First-principles data

Task: estimate the r2SCAN+rVV10 result for a freestanding ZrO₂ membrane with (001) faces and 6 cation layers, derived from the tetragonal P42/nmc polymorph (bare slab, lateral cell dimensions optimized, areas based on the original cut, indices in the 3.6 × 3.6 × 5.2 Å basis) (remark: not checked against measurements; the film left that phase as it relaxed, and what it became depends on the search).
Answer: mean cation–O bond length for 2-coordinate O at the surface 1.99 angstrom, average net atomic charge (Bader) of surface oxygen with 2 cation neighbors -1.24 e, mean cation–O bond length for 4-coordinate O at the surface 2.23 angstrom and average net atomic charge (Bader) of surface oxygen with 4 cation neighbors -1.37 e

Task: estimate the r2SCAN+rVV10 result for a slab model of the monoclinic HfO₂ (1̄11) surface (P21/c, free-standing, 5 cation layers) (after in-plane lattice relaxation, areas referred to the as-cut slab, bare surfaces) (remark: not checked against measurements).
Answer: mean cation–O bond length for 2-coordinate O at the surface 1.97 angstrom, average net atomic charge (Bader) of surface oxygen with 2 cation neighbors -1.21 e, mean cation–O bond length for 3-coordinate O at the surface 2.12 angstrom, average net atomic charge (Bader) of surface oxygen with 3 cation neighbors -1.32 e, mean cation–O bond length for 4-coordinate O at the surface 2.17 angstrom and average net atomic charge (Bader) of surface oxygen with 4 cation neighbors -1.35 e

Q: What does r2SCAN+rVV10 give for an unsupported 2-cation-layer Hf₀.₅Zr₀.₅O₂ (001) slab cleaved from the centrosymmetric orthorhombic Pbcn phase (clean slab, Hf and Zr on alternating planes, indexed to a 5.0 × 5.7 × 5.2 Å bulk cell) (remark: not checked against measurements; the film left that phase as it relaxed, and what it became depends on the search)?
A: The mean cation–O bond length for 2-coordinate O at the surface is 2.03 angstrom, the average net atomic charge (Bader) of surface oxygen with 2 cation neighbors is -1.30 e, the mean cation–O bond length for 3-coordinate O at the surface is 2.06 angstrom and the average net atomic charge (Bader) of surface oxygen with 3 cation neighbors is -1.30 e.